With r²SCAN on r²SCAN+rVV10 geometries, we obtain for a free-standing cubic (P-43m) ZrO2(111) slab with 5 cation layers (1 HF adsorbed on each surface per 45 Å² cell) (remark: not checked against measurements; the film left that phase as it relaxed, and what it became depends on the search; sensitive to the arrangement of H) an absolute electrostatic potential energy difference between the vacuum regions on either side of the slab of 0.01 eV.

With r²SCAN+rVV10, we obtain for a free-standing (101) film of 6 cation layers cut from rutile (P42/mnm) TiO2 (2×1 cell, with 5 HF taken up on each face per 50 Å² cell) (remark: not checked against measurements; some molecules are loosely bound and turn easily; sensitive to the arrangement of H) an absolute electrostatic potential energy difference between the vacuum regions on either side of the slab of 0.00 eV and an ionisation potential shift relative to the clean slab (measured from the bulk valence band maximum, averaged over the two faces) of 0.72 eV.

With r²SCAN on r²SCAN+rVV10 geometries, we obtain for an unsupported 6-cation-layer Hf0.5Zr0.5O2 (110) slab cleaved from the tetragonal P42/nmc phase (indexed with a = 3.6 Å, b = 3.6 Å, c = 5.2 Å, Hf and Zr on alternating planes, each surface with 1 NH in place of O per 26 Å²) (remark: not checked against measurements; it may have no barrier to the lower form; sensitive to the arrangement of H; only metastable) an absolute electrostatic potential energy difference between the vacuum regions on either side of the slab of 0.01 eV.

With LDA on r²SCAN+rVV10 geometries, we obtain for a free-standing α-Al2O3(11-20) slab (corundum, R-3c) with 6 cation layers (reference cell for hkl: 4.8 × 4.8 × 13.0 Å, adsorbate loading per face: 1 H2O per 36 Å²) (remark: not checked against measurements; sensitive to the arrangement of H) an absolute electrostatic potential energy difference between the vacuum regions on either side of the slab of 0.00 eV.

With r²SCAN on r²SCAN+rVV10 geometries, we obtain for a free-standing (110) film of 10 cation layers cut from zinc blende (F-43m) AlN (indexed on a 4.4 × 4.4 × 4.4 Å cell, 2×2 cell, with 3 H2O taken up on each face per 54 Å² cell) (remark: not checked against measurements; sensitive to the arrangement of H) an absolute electrostatic potential energy difference between the vacuum regions on either side of the slab of 0.00 eV.

Calculations on a free-standing (100) film of 6 cation layers cut from cubic (fluorite, Fm-3m) CeO2 (with 2 H2O taken up on each face per 29 Å² cell) with r²SCAN+rVV10 (remark: not checked against measurements; sensitive to the arrangement of H) yield an absolute electrostatic potential energy difference between the vacuum regions on either side of the slab of 0.00 eV and an ionisation potential shift relative to the clean slab (measured from the bulk valence band maximum, averaged over the two faces) of -1.28 eV.

With PBEsol on r²SCAN+rVV10 geometries, we obtain for an unsupported 5-cation-layer HfO2 (111) slab cleaved from the cubic Fm-3m phase (2 H2O adsorbed on each surface per 44 Å² cell) (remark: not checked against measurements; the film left that phase as it relaxed, and what it became depends on the search; sensitive to the arrangement of H) an absolute electrostatic potential energy difference between the vacuum regions on either side of the slab of 0.00 eV.

Calculations on a free-standing (210) film of 16 cation layers cut from rock salt (Fm-3m) MgO (2×1 cell, with 2 H2O taken up on each face per 39 Å² cell) with LDA on r²SCAN+rVV10 geometries (remark: not checked against measurements; sensitive to the arrangement of H) yield an absolute electrostatic potential energy difference between the vacuum regions on either side of the slab of 0.01 eV.

Calculations on an unsupported (-201) thin film of β-phase (C2/m) Ga2O3 with a thickness of 6 cation layers (indices based on a 12.2 × 3.0 × 5.8 Å unit cell, 2×1 supercell, coverage of 4 HF per 45 Å² on each side) with r²SCAN+rVV10 (remark: not checked against measurements; sensitive to the arrangement of H) yield an absolute electrostatic potential energy difference between the vacuum regions on either side of the slab of 0.00 eV and an ionisation potential shift relative to the clean slab (measured from the bulk valence band maximum, averaged over the two faces) of -1.49 eV.